## Re3N (space group P-6m2), +1% biaxial strain in the (11-20) plane
r²SCAN results
remark: doubtful: the k-mesh, or the interpolation on it, may be too coarse
density of states within about 0.2 eV of the Fermi level: 0.437 states/eV per atom
mean Fermi velocity: 6.077 10⁵ m/s

## SnGeS2Te2 (space group Pm), at 4.5 GPa
PBE+D3 results
density of states within about 0.2 eV of the Fermi level: 0.412 states/eV per atom